With DFT (PBEsol), we obtain for CoIrSb2O8 [P-1] (-1.5% biaxial strain in the (010) plane) a volume per atom of 11.0 Å³/atom.
With SevenNet-0 (machine-learned potential), we obtain for CoPd4Ni2Cu [P4mm] (+1% biaxial strain in the (001) plane) an energy relative to the unstrained structure of 0.615 meV/atom and a mean in-plane stress σ∥ (positive = tensile) of 0.708 GPa.